Crystal & System & Functional & Remark & Reactant adsorption energy (negative if bound) [eV] & Overall reaction energy ΔE (isolated reactants → isolated products) [eV] & Reaction energy from separated reactants to separated products at the most favorable site found [eV] & Reaction energy ΔE$_{r}$ before product desorption, referenced to the separated reactants [eV] & Desorption energy of the gas-phase product [eV] \\
\hline
α-cristobalite SiO2(101) with 4.9 single silanols per nm² & reaction O-H* + Ti(OMe)4 → O-Ti(OMe)3* + MeOH (first ligand exchange), 1.63 nm² cell & HSE06-D3(BJ)//r2SCAN+rVV10 & not checked against measurements & -0.99 & -0.81 & -0.95 & -1.51 & 0.70 \\